compound, system, functional, remark, shortest nonbonded H···O distance between adsorbate H and surface O [Å], largest change in C-H bond length on adsorption [Å], largest Δd(C-C) on adsorption [Å]
"C2H2 on low-cristobalite SiO2(101) with OSiMe3 and OH densities of 2.4 and 2.4 per nm², respectively", "molecular adsorption, coverage 0.61 nm⁻²", r2SCAN+rVV10, "one of several forms of this termination; at best metastable, as a reacted form is lower in r2SCAN+rVV10", 2.16, 0.007, 0.003